reaction Ta((CH3)3CN)(N(CH3)2)3(g) → Ta(s) + CH3C(CH2)CH3(g) + 3 CH3NCH2(g) + 2 H2(g) + 1/2 N2(g); r²SCAN+rVV10//rev-vdW-DF2 (remark: this method missed its lab check, putting depositions too far uphill); reaction energy (electronic): 6.29 eV; reaction free energy at 200 °C with each gas at 1 bar: 1.64 eV; reaction free energy at 300 °C with each gas at 1 bar: 0.82 eV; reaction free energy at 400 °C with each gas at 1 bar: 0.00 eV
bare Mo(110) surface, Cl atom (in Cl3MoO; bonded to Mo, and to 2 Mo of the surface; one of 2 alike) of the adsorbed product of the step MoOCl4 → MoOCl3* + Cl*, surface coverage 0.89 nm⁻²; PBEsol ΔSCF on r²SCAN+rVV10 geometries (remark: its lab check passed, but had no case like this; the product may have lower forms); EB(Cl 2p3/2) (EF = 0, calibrated to one experimental line): 199.24 eV
InGaZnO4 in a low-density amorphous state at 5.24 g/cm³, O atom (neighbours Zn at 1.89 Å (which has 3 O), In at 2.11 Å (5 O), In at 2.17 Å (5 O); 2.7 Å from the defect) at an O vacancy (charge 0; the missing O was bonded to 2 Ga and 1 Zn; nearest metals Ga at 1.4 Å, Ga at 1.6 Å, Zn at 2.2 Å, Ga at 3.3 Å and In at 3.3 Å); HSE06 on r²SCAN geometries (remark: such values missed their lab check; a learned potential made the glass); nuclear quadrupole coupling constant C_Q of ¹⁷O: 5.49 MHz; EFG asymmetry parameter η: 0.25
monoclinic Ga2O3, vacant Ga site, charge -1, spin 1, on the Ga site with 4 O at a mean 1.84 Å, about C2h symmetry, nucleus: Ga with 4 O at 1.82 to 1.86 Å, 4.28 Å from the atom with the most spin, mean of 2 alike; PBEsol on HSE06 geometries (remark: the isotropic part lacks core polarization); Fermi contact term for ⁶⁹Ga: -3.93 MHz; axial hyperfine coupling constant b of ⁶⁹Ga (with A∥ = a + 2b): 0.22 MHz
SiCl* + H* -> HCl* + Si* step on the Ir(111) slab; optB88-vdW//rev-vdW-DF2 (remark: not checked against measurements); reaction energy relative to isolated adsorbed species, without coadsorbate interactions: 1.68 eV
gas-phase dissociative ionization e⁻ + SiH2(NEtMe) → SiH2⁺ + NEtMe + 2 e⁻; PBE0-D3(BJ)//ωB97X-D3(BJ) (remark: not checked against measurements); thermodynamic energy threshold E_thr at 0 K: 11.97 eV
CF2C(O)CCO on Cu(111); rev-vdW-DF2 (remark: this method missed its lab check); formation energy w.r.t. H2O(g) + CH4(g) + HF(g) + H2(g): 8.69 eV
wz-Al0.75Sc0.25N:Zn,Si with 8.33% Zn and 8.33% Si as percentages of all cation sites, zero external stress, single Al28Sc12Si4Zn4N48 SQS cell, lowest-lying free (unconstrained) switching path found, 48-f.u. cell; DFT (r2SCAN) (remark: not checked against measurements); switching barrier Eb: 67.5 meV per formula unit
unsupported 6-cation-layer (001) slab cleaved from ferroelectric o-HfO2 (Pca21), polar axis c, 1×2 cell, with 2 × (OH⁻ added on the positive face and H⁺ added on the negative face), doped with 1 Al for Hf and 1 interstitial H per 52 Å² cell, dopants in the outermost cation layer at the polarization's positive face; r²SCAN on r²SCAN+rVV10 geometries (remark: the same calculation in r2SCAN+rVV10 missed its lab check); solute segregation energy E_segr from the film's mid-thickness (negative for favourable segregation): -1.534 eV per Al
aqueous Ga-O scission with the HF/H3O⁺ pair as the etchant (Ga(OH)F(H2O)-OGa(OH)2(H2O) cluster for Ga2O3), microsolvated by 3 additional H2O, c(preassociated etchant) = 1 mol/L, entering ligand first adds to the metal center; LC-ωPBE-D3(BJ)/SMD//B3LYP-D4 (remark: this method missed its lab check; the change with temperature is unreliable; the metal has fewer neighbors than in many solids, so may react far more easily than its film; the metal may hold too few waters; ωB97M-V's barriers on metals are below measured ones; forms with a further bridge, which can be much lower, were left out); common logarithm of the transition-state theory (TST) rate per bond per second with 1 molar pre-associated etchant at 80 °C: 6.4
unsupported (-111) nanosheet comprising 10 cationic layers of m-ZrO2 (P21/c), pristine surface; r²SCAN+rVV10 (remark: not checked against measurements; the k-mesh can miss a band edge); χ (bulk CBM, two-surface average): 3.03 eV
methyl-terminated amorphous SiO2 with residual OH (2.8 Si-CH3 and 1.4 OH per nm²), a model of SiOCH, reaction C2H3O2* + NH3 → AcOH + NH2* at a full inhibitor layer of acetic acid (bound by AcOH + OH* → C2H3O2* + H2O; 0.7 per nm²), 1.45 nm² surface unit cell; r²SCAN+rVV10 (remark: one patch of a glass that a learned potential made; the slab may have a lower form); d(N–Si) of the new bond in the product: 1.68 angstrom
the gas-phase abstraction ZnCl2 + H → ZnCl + HCl; transition-state theory with Eckart tunneling on r²SCAN-D4//ωB97X-D3(BJ); common logarithm of the high-pressure limiting rate coefficient in cm³ molecule⁻¹ s⁻¹ at 100 °C: -10.8; common logarithm of the high-pressure limiting rate coefficient in cm³ molecule⁻¹ s⁻¹ at 200 °C: -10.5; common logarithm of the high-pressure limiting rate coefficient in cm³ molecule⁻¹ s⁻¹ at 300 °C: -10.3; common logarithm of the high-pressure limiting rate coefficient in cm³ molecule⁻¹ s⁻¹ at 400 °C: -10.2
a Si dangling bond (backed by three Si) near the interface of Al2O3/SiO2 on Si(001), 0.7 Å into the Si from interface 4, the lower (001) face of Si against SiO2; TASK (remark: one site in one model; the same calculation in HSE06 failed its lab check); Et − Ev (0/-1), Si: 0.70 eV
Si(100)-(2×1), with one H on each dimer atom, band of the antisymmetric C-H stretch of CH3 bonded to C (2 modes per cell) at the reacting site after the step Si-H* + Si(nPr)Cl3 → Si-Si(nPr)Cl2* + HCl, 1.2 nm² cell; rev-vdW-DF2 (remark: not checked against measurements; the product may have lower forms); surface-normal component of the infrared intensity per cell: 14 km/mol
gas-phase ion-pair dissociation e⁻ + ReI4 → ReI3⁺ + I⁻ + e⁻; ωB97M-V//ωB97X-D3(BJ) (remark: not checked against measurements); thermodynamic energy threshold E_thr at 0 K: 6.86 eV
a-InGaZnO (In:Ga:Zn = 4:2:3), H atom (neighbours Ga at 1.58 Å (which has 3 O), Zn at 1.96 Å (3 O); nearest O at 2.59 and 2.81 Å) at an O vacancy holding one H (charge +1; as H on metal; the missing O was bonded to 1 In, 1 Ga and 2 Zn; nearest metals Ga at 1.7 Å, Zn at 2.1 Å, In at 2.5 Å, Zn at 2.8 Å and Zn at 3.5 Å); LAK on r²SCAN geometries (remark: such values missed their lab check, which had only other elements; a learned potential made the glass); C_Q(²H): 0.076 MHz; EFG asymmetry parameter η: 0.26
Si27C18O45H54 model of porous organosilicate glass (SiCOH) with two methyls for every three silicon atoms, one Ar atom; rev-vdW-DF2 on r²SCAN+rVV10 geometries (remark: not checked against measurements; the glass is a bond-switching model; in some cells the top is approximate, as no saddle converged); median Ea for permeation (highest transition state on the easiest route through the glass vs. the free gas, n = 5 cells): -0.09 eV; median Ea for diffusion (highest transition state on the easiest route through the glass vs. the most stable site, n = 5 cells): 0.09 eV
the gas-phase dissociation Rh(OMe)3 → Rh(OMe)2 + OCH3; PBE0-D3(BJ)//ωB97X-D3(BJ) (remark: not checked against measurements); energy required to break the bond at T = 0 K: 2.09 eV
a-InGaZnO (In:Ga:Zn = 1:3:6), O atom (bonded to 1 Ga and 3 Zn; 3.54 Å from the defect) at an O vacancy holding two H (charge +2; as one H on metal and a hydroxyl; the missing O was bonded to 1 In, 1 Ga and 2 Zn; nearest metals Ga at 1.9 Å, Zn at 2.0 Å, Zn at 2.2 Å, In at 3.1 Å and Ga at 3.5 Å); HSE06 on r²SCAN geometries (remark: such values missed their lab check; a learned potential made the glass); nuclear quadrupole coupling constant C_Q of ¹⁷O: 2.07 MHz
hydrogenated amorphous Si network (H12Si108) in which 10% of the atoms are H, one HF molecule; transition-state theory on PBE0-D3(BJ) on r²SCAN+rVV10 geometries (remark: not checked against measurements; a learned potential made the glass; for the intact gas, which may also react with the glass; uncertain by an order of magnitude or more; a real film may be far more permeable; in some cells a lower path may be missing, or another electronic state may be lower, or one of the path's saddles is unconfirmed, so the barrier may be too low); decadic logarithm of the gas permeability coefficient in mol/(m s Pa), low-concentration limit, 25 °C, median of 5 model cells: -57.1; decadic logarithm of the gas permeability coefficient in mol/(m s Pa), low-concentration limit, 200 °C, median of 5 model cells: -41.4; decadic logarithm of the gas permeability coefficient in mol/(m s Pa), low-concentration limit, 400 °C, median of 5 model cells: -33.3
the gas-phase dissociative ionization e⁻ + H2O2 → HO2 + H⁺ + 2 e⁻, parent molecule: hydrogen peroxide; r²SCAN-D4//ωB97X-D3(BJ); thermodynamic energy threshold E_thr at 0 K: 17.02 eV
Al3Sc [Pm-3m], C trapped at a vacancy of Sc, C next to 4 Al and 1 Sc, including the vacancy's formation, C taken from CH4 with release of H2, removed Sc referred to the pure element; RPBE on rescaled r²SCAN geometries (remark: not checked against measurements; a site further from the vacancy may bind it more); solution energy E_sol excluding zero-point energy: 4.75 eV; solution energy E_sol with r²SCAN ZPE: 4.21 eV
interstitial hydrogen in amorphous indium gallium zinc oxide (In:Ga:Zn = 3:2:1); HISS (remark: a learned potential made the glass; not checked against measurements; in r2SCAN it would probably ionise first at some sites); σ(Ea,min) over sites for a single metal-to-metal H hop, q = -1: 0.44 eV
a-InGaZnO (In:Ga:Zn = 2:1:2), O atom (bonded to 2 In, 1 Ga and 1 Zn at 1.97 to 2.18 Å), sample 3, generated by quenching, no defect introduced; r²SCAN with semicore states (remark: such values missed their lab check; a learned potential made the glass; the sign means little, as η is near 1); nuclear quadrupole coupling constant C_Q of ¹⁷O: 2.06 MHz
reaction [Hg(H2O)6]²⁺ + C2H8N2 ⇌ [Hg(C2H8N2)(H2O)3]²⁺ + 3 H2O in aqueous solution, ligand, in any protonation state: ethylenediamine; PBE0-D3(BJ)/SMD//B3LYP-D4 with no outer waters (remark: the same calculation in ωB97M-V/SMD missed its lab check; the method's mean absolute error on like measurements is 8.8 log units); binding constant expressed as log10 K at 25 °C: 19.4
a-InGaZnO (In:Ga:Zn = 2:1:3), Ga atom (bonded to 4 O; 2.76 Å from the defect) at an O vacancy (charge +2; the missing O was bonded to 2 In, 1 Ga and 1 Zn; nearest metals In at 2.4 Å, In at 2.5 Å, Zn at 2.6 Å, Ga at 2.8 Å and Zn at 2.9 Å); LAK on r²SCAN geometries (remark: such values missed their lab check; a learned potential made the glass); ⁷¹Ga quadrupolar coupling constant C_Q: 29.8 MHz
gaseous SnOI, name: iodooxotin; binary-encounter-Bethe (BEB) theory on Hartree-Fock orbitals with an ωB97M-V threshold (remark: not checked against measurements); maximum total electron ionization cross section σ_max: 10.3 Å²; electron impact energy at maximum σ_ion: 58 eV
gas-phase dissociative ionization e⁻ + MoCp(CO) → Mo(CO) + Cp⁺ + 2 e⁻; ωB97M-V//ωB97X-D3(BJ) (remark: not checked against measurements; a ground state's spin is unsure); thermodynamic energy threshold E_thr at 0 K: 12.45 eV
aqueous cleavage of the Sn-O bond of Sn(OH)3-OGa(OH)2(H2O) (a cluster model of an oxide of In, Ga, Zn or Sn, such as IGZO or ITO) by H3PO4, 3 further explicit waters, etchant at 1 mol/L, a second alternative to the lowest path found, a path on which the metal first binds the new group; PBE0-D3(BJ)/SMD//B3LYP-D4 (remark: this method missed its lab check; the metal has fewer neighbors than in many solids, so may react far more easily than its film; the metal may hold too few waters; ωB97M-V's barriers on metals are below measured ones; forms with a further bridge, which can be much lower, were left out); activation free energy at 25 °C (largest rise from the reactants or any earlier minimum): 47.4 kJ mol⁻¹
substitutional tin on the indium site with additional hydrogen in the vicinity of the amorphous Al2O3/bixbyite In2O3(001) interface, in bixbyite In2O3, 6.6 Å from interface 1; DFT (r2SCAN) (remark: one site in one model; not checked against measurements); energy needed to detach the bound H as a free atom when EF lies at the bixbyite In2O3 valence band maximum (VBM): 3.86 eV; binding energy relative to an isolated H atom with the Fermi level at midgap of bixbyite In2O3 (positive = bound): 3.02 eV; binding energy with respect to free atomic hydrogen for a Fermi level at the conduction-band edge of bixbyite-type In2O3 (positive means favourable): 2.19 eV
KTaO3 crystallized in a perovskite lattice, biaxially strained (001) film, ε = +2%, Amm2 structure, pseudocubic axes apc ≤ bpc; PBEsol on r²SCAN+rVV10 geometries (remark: not checked against measurements); site-averaged aa component of the O Born effective charge tensor: -2.94 e; mean Born effective charge Z*bb of O: -2.95 e; Born effective charge along c averaged over all O ions: -3.22 e